Computed values

crystal; system; functional; remark; shortest tungsten-nickel distance [Å]; shortest tungsten-aluminum distance [Å]; q_Bader(W solute) [e]; extra boundary-normal displacement of the grains compared with the clean boundary (positive = expansion) [Å]
W substituting for Al at the Σ3 (112)[1-10] symmetric tilt grain boundary in CsCl-type NiAl; 4.98 solute atoms per nm²; DFT-r2SCAN; the solute changed the boundary's structure; 2.46; 2.60; -0.01; 0.11